DFT results

Task: estimate the r²SCAN result for an In atom (with a share of the trapped electrons; neighbours O at 2.13, 2.24, 2.32 and 2.38 Å; nearest metal In at 2.84 Å; 3.28 Å from the defect) at interstitial H (charge -1; as a hydroxyl; nearest metals In at 2.7 Å, Zn at 2.7 Å, Ga at 2.8 Å, Zn at 2.8 Å and Zn at 3.3 Å) in amorphous In-Ga-Zn-O (In:Ga:Zn = 5:1:6) (remark: such values missed their lab check, which had only other elements; a learned potential made the glass; it may ionize in a larger cell; metals trap two of the electrons, and in HSE06 such forms are almost never as stable as charge +1).
Answer: indium-115 quadrupolar coupling C_Q -304 MHz and EFG asymmetry parameter η 0.44

Q: What does r2SCAN with semicore states give for an In atom (bonded to 6 O at 2.09 to 2.28 Å) in amorphous In-Ga-Zn-O (In:Ga:Zn = 3:2:1) (pristine structure from quench run 3) (remark: such values missed their lab check, which had only other elements; a learned potential made the glass; the sign means little, as η is near 1)?
A: The indium-115 quadrupolar coupling C_Q is 107 MHz.

Task: estimate the r²SCAN result for an In atom (with a share of the trapped electrons; neighbours O at 2.24, 2.25, 2.29, 2.31 and 2.61 Å; nearest metal Ga at 3.15 Å; 1.74 Å from the defect) at an O vacancy (charge 0; the missing O was bonded to 3 In and 1 Ga; nearest metals In at 1.7 Å, In at 2.0 Å, In at 2.4 Å, Ga at 2.4 Å and Ga at 3.4 Å) in amorphous indium gallium oxide with an atomic In:Ga ratio of 1:1 (remark: such values missed their lab check, which had only other elements; a learned potential made the glass).
Answer: indium-115 quadrupolar coupling C_Q -46 MHz and EFG asymmetry parameter η 0.60

Q: What does HSE06 on r2SCAN geometries give for an In atom (bonded to 6 O; 3.76 Å from the defect) at interstitial H (charge -1; as a hydroxyl; nearest metals In at 2.4 Å, Ga at 2.5 Å, In at 2.8 Å, In at 2.8 Å and In at 3.2 Å) in amorphous In-Ga-Zn-O (In:Ga:Zn = 2:1:1) (remark: such values missed their lab check, which had only other elements; a learned potential made the glass; it may ionize in a larger cell; metals trap two of the electrons, and in HSE06 such forms are almost never as stable as charge +1; includes a lasting rearrangement of the glass)?
A: The indium-115 quadrupolar coupling C_Q is -212 MHz.

Q: What does HSE06 on r2SCAN geometries give for an In atom (bonded to 5 O; to 6 O without the defect; 3.92 Å from the defect) at an O vacancy (charge 0; the missing O was bonded to 2 In and 2 Ga; nearest metals In at 1.8 Å, Ga at 1.8 Å, In at 2.1 Å, Ga at 2.3 Å and Ga at 3.7 Å) in amorphous indium gallium oxide with an atomic In:Ga ratio of 2:1 (remark: such values missed their lab check, which had only other elements; a learned potential made the glass)?
A: The indium-115 quadrupolar coupling C_Q is 388 MHz.

Task: estimate the HSE06 on r2SCAN geometries result for an In atom (with a share of the trapped electrons; neighbours O at 2.09, 2.16, 2.25 and 2.28 Å; nearest metal In at 2.84 Å; 1.96 Å from the defect) at an O vacancy (charge 0; the missing O was bonded to 4 In; nearest metals In at 1.4 Å, In at 2.0 Å, In at 2.4 Å, In at 2.8 Å and Zn at 3.7 Å) in amorphous indium zinc oxide with an atomic In:Zn ratio of 2:1 (remark: such values missed their lab check, which had only other elements; a learned potential made the glass).
Answer: indium-115 quadrupolar coupling C_Q -288 MHz and EFG asymmetry parameter η 0.13

Task: estimate the LAK on r2SCAN geometries result for an In atom (bonded to 6 O; 4.00 Å from the defect) at interstitial H (charge -1; as a hydroxyl; nearest metals In at 2.5 Å, In at 2.6 Å, In at 2.8 Å, In at 3.0 Å and In at 3.3 Å) in amorphous indium gallium oxide with an atomic In:Ga ratio of 3:1 (remark: such values missed their lab check, which had only other elements; a learned potential made the glass; it may ionize in a larger cell; metals trap two of the electrons, and in HSE06 such forms are almost never as stable as charge +1).
Answer: indium-115 quadrupolar coupling C_Q -125 MHz

Task: estimate the r2SCAN with semicore states result for an In atom (bonded to 6 O at 2.10 to 2.33 Å) in amorphous In-Ga-Zn-O (In:Ga:Zn = 10:1:1) (pristine structure from quench run 5) (remark: such values missed their lab check, which had only other elements; a learned potential made the glass).
Answer: indium-115 quadrupolar coupling C_Q -101 MHz

Q: What does LAK on r2SCAN geometries give for an In atom (with a share of the trapped electrons; neighbours O at 2.14, 2.17, 2.23 and 2.30 Å; nearest metal In at 2.92 Å; 1.81 Å from the defect) at an O vacancy holding one H (charge -1; as H on metal; the missing O was bonded to 4 In; nearest metals In at 1.8 Å, In at 1.9 Å, In at 2.1 Å, In at 2.8 Å and Ga at 3.7 Å) in amorphous In-Ga-Zn-O (In:Ga:Zn = 5:1:3) (remark: such values missed their lab check, which had only other elements; a learned potential made the glass; it may ionize in a larger cell; metals trap two of the electrons, and in HSE06 such forms are almost never as stable as charge +1)?
A: The indium-115 quadrupolar coupling C_Q is 212 MHz and the EFG asymmetry parameter η is 0.52.

Task: estimate the r²SCAN result for an In atom (bonded to 6 O; 3.39 Å from the defect) at interstitial H (charge +1; as a hydroxyl; nearest metals Ga at 2.3 Å, Ga at 2.5 Å, Ga at 2.5 Å, Ga at 2.7 Å and Ga at 3.2 Å) in amorphous indium gallium oxide with an atomic In:Ga ratio of 1:5 (remark: such values missed their lab check, which had only other elements; a learned potential made the glass).
Answer: indium-115 quadrupolar coupling C_Q 216 MHz and EFG asymmetry parameter η 0.85

Task: estimate the HSE06 on r2SCAN geometries result for an In atom (bonded to 5 O; 3.84 Å from the defect) at an O vacancy (charge +2; the missing O was bonded to 3 In; nearest metals In at 2.2 Å, In at 2.5 Å, In at 3.1 Å, Ga at 3.5 Å and In at 3.5 Å) in amorphous In-Ga-Zn-O (In:Ga:Zn = 3:1:1) (remark: such values missed their lab check, which had only other elements; a learned potential made the glass).
Answer: indium-115 quadrupolar coupling C_Q -266 MHz

Task: estimate the r²SCAN result for an In atom (neighbours O at 2.06, 2.10, 2.12, 2.14 and 2.32 Å; nearest metal In at 3.16 Å; 2.47 Å from the defect) at an O vacancy (charge +2; the missing O was bonded to 3 In; nearest metals In at 2.3 Å, In at 2.5 Å, In at 2.8 Å, In at 3.2 Å and In at 3.2 Å) in amorphous In-Zn oxide (In:Zn = 5:1) (remark: such values missed their lab check, which had only other elements; a learned potential made the glass).
Answer: indium-115 quadrupolar coupling C_Q 165 MHz and EFG asymmetry parameter η 0.71

Task: estimate the LAK on r2SCAN geometries result for an In atom (with a share of the trapped electrons; neighbours O at 2.15, 2.20, 2.31 and 2.61 Å; nearest metal In at 2.87 Å; 5.34 Å from the defect) at interstitial H (charge -1; as a hydroxyl; nearest metals Ga at 2.4 Å, Zn at 2.5 Å, In at 2.6 Å, Zn at 2.8 Å and Zn at 2.8 Å) in amorphous In-Ga-Zn oxide (In:Ga:Zn = 1:3:2) (remark: such values missed their lab check, which had only other elements; a learned potential made the glass; metals trap two of the electrons, and in HSE06 such forms are almost never as stable as charge +1).
Answer: indium-115 quadrupolar coupling C_Q -417 MHz and EFG asymmetry parameter η 0.43

Q: What does r²SCAN give for an In atom (bonded to 5 O; to 6 O without the defect; 2.78 Å from the defect) at an O vacancy holding one H (charge -1; as H on metal; the missing O was bonded to 1 In, 2 Ga and 1 Zn; nearest metals Ga at 1.6 Å, Ga at 1.8 Å, Zn at 2.5 Å, In at 2.8 Å and Ga at 3.3 Å) in amorphous In-Ga-Zn-O (In:Ga:Zn = 2:3:1) (remark: such values missed their lab check, which had only other elements; a learned potential made the glass; metals trap two of the electrons, and in HSE06 such forms are almost never as stable as charge +1; the sign means little, as η is near 1)?
A: The indium-115 quadrupolar coupling C_Q is 285 MHz and the EFG asymmetry parameter η is 0.92.

Task: estimate the r²SCAN result for an In atom (bonded to 6 O; to 5 O without the defect; 3.80 Å from the defect) at interstitial H (charge -1; as a hydroxyl; nearest metals Zn at 2.3 Å, Zn at 2.4 Å, Zn at 2.6 Å, Ga at 2.8 Å and Ga at 3.5 Å) in amorphous In-Ga-Zn-O (In:Ga:Zn = 1:2:1) (remark: such values missed their lab check, which had only other elements; a learned potential made the glass; metals trap two of the electrons, and in HSE06 such forms are almost never as stable as charge +1; includes a lasting rearrangement of the glass; the sign means little, as η is near 1).
Answer: indium-115 quadrupolar coupling C_Q 190 MHz and EFG asymmetry parameter η 0.93

Task: estimate the HSE06 on r2SCAN geometries result for an In atom (bonded to 4 O and 1 H; to 5 O without the defect; 2.26 Å from the defect) at an O vacancy holding one H (charge +1; as H on metal; the missing O was bonded to 1 In and 3 Ga; nearest metals Ga at 1.9 Å, Ga at 1.9 Å, Ga at 2.2 Å, In at 2.3 Å and Ga at 3.4 Å) in amorphous indium gallium oxide with an atomic In:Ga ratio of 1:2 (remark: such values missed their lab check, which had only other elements; a learned potential made the glass).
Answer: indium-115 quadrupolar coupling C_Q 130 MHz

Q: What does HSE06 on r2SCAN geometries give for an In atom (bonded to 5 O; 3.99 Å from the defect) at an O vacancy with one H 3.6 Å away (charge -1; as H on metal; the missing O was bonded to 2 In, 1 Ga and 1 Zn; the metals nearest to the vacant site are Zn at 1.8 Å, In at 1.8 Å, Zn at 2.5 Å, In at 2.7 Å and In at 3.5 Å) in amorphous In-Ga-Zn oxide (In:Ga:Zn = 4:1:1) (remark: such values missed their lab check, which had only other elements; a learned potential made the glass; it may ionize in a larger cell; metals trap two of the electrons, and in HSE06 such forms are almost never as stable as charge +1)?
A: The indium-115 quadrupolar coupling C_Q is -273 MHz.

Q: What does r²SCAN give for an In atom (bonded to 6 O; 3.96 Å from the defect) at an O vacancy (charge 0; the missing O was bonded to 2 Ga; nearest metals Ga at 1.7 Å, Ga at 1.7 Å, Zn at 2.7 Å, Ga at 2.9 Å and Zn at 3.1 Å) in amorphous In-Ga-Zn-O (In:Ga:Zn = 1:4:1) (remark: such values missed their lab check, which had only other elements; a learned potential made the glass)?
A: The indium-115 quadrupolar coupling C_Q is 256 MHz and the EFG asymmetry parameter η is 0.66.

Q: What does r²SCAN give for an In atom (bonded to 5 O; 3.77 Å from the defect) at an O vacancy with one H 2.3 Å away (charge -1; as H on metal; the missing O was bonded to 2 In and 2 Zn; the metals nearest to the vacant site are Zn at 1.6 Å, In at 1.8 Å, Zn at 1.9 Å, In at 2.3 Å and Ga at 3.4 Å) in InGaZnO₄ quenched into the amorphous state at 270 K ps⁻¹ (remark: such values missed their lab check, which had only other elements; a learned potential made the glass; it may ionize in a larger cell; metals trap two of the electrons, and in HSE06 such forms are almost never as stable as charge +1; the sign means little, as η is near 1)?
A: The indium-115 quadrupolar coupling C_Q is -264 MHz and the EFG asymmetry parameter η is 0.98.

Task: estimate the LAK on r2SCAN geometries result for an In atom (bonded to 5 O; to 6 O without the defect; 2.81 Å from the defect) at interstitial H (charge +1; as a hydroxyl; nearest metals Zn at 2.5 Å, Zn at 2.5 Å, Zn at 2.7 Å, Zn at 2.7 Å and In at 2.8 Å) in amorphous indium zinc oxide with an atomic In:Zn ratio of 1:2 (remark: such values missed their lab check, which had only other elements; a learned potential made the glass; the sign means little, as η is near 1).
Answer: indium-115 quadrupolar coupling C_Q 296 MHz

Task: estimate the LAK on r2SCAN geometries result for an In atom (bonded to 5 O at 2.05 to 2.26 Å) in amorphous-phase In₂O₃ (pristine structure from quench run 5) (remark: such values missed their lab check, which had only other elements; a learned potential made the glass).
Answer: indium-115 quadrupolar coupling C_Q 207 MHz

Task: estimate the r²SCAN result for an In atom (bonded to 6 O; 2.65 Å from the defect) at interstitial H (charge -1; as a hydroxyl; nearest metals In at 2.5 Å, In at 2.7 Å, In at 2.8 Å, In at 2.8 Å and In at 3.1 Å) in amorphous indium zinc oxide with an atomic In:Zn ratio of 1:1 (remark: such values missed their lab check, which had only other elements; a learned potential made the glass; it may ionize in a larger cell; metals trap two of the electrons, and in HSE06 such forms are almost never as stable as charge +1).
Answer: indium-115 quadrupolar coupling C_Q 143 MHz and EFG asymmetry parameter η 0.16

Q: What does HSE06 on r2SCAN geometries give for an In atom (bonded to 6 O; 3.51 Å from the defect) at an O vacancy holding one H (charge -1; as H on metal; the missing O was bonded to 1 In and 3 Zn; nearest metals Zn at 1.7 Å, Zn at 1.9 Å, In at 2.0 Å, Zn at 2.1 Å and Zn at 3.3 Å) in amorphous In-Ga-Zn-O (In:Ga:Zn = 3:1:2) (remark: such values missed their lab check, which had only other elements; a learned potential made the glass; it may ionize in a larger cell; metals trap two of the electrons, and in HSE06 such forms are almost never as stable as charge +1)?
A: The indium-115 quadrupolar coupling C_Q is -358 MHz.

Task: estimate the r2SCAN with semicore states result for an In atom (bonded to 6 O at 2.09 to 2.36 Å) in amorphous In-Ga-Zn oxide (In:Ga:Zn = 2:1:3) (defect-free, quenched sample 5) (remark: such values missed their lab check, which had only other elements; a learned potential made the glass).
Answer: indium-115 quadrupolar coupling C_Q -223 MHz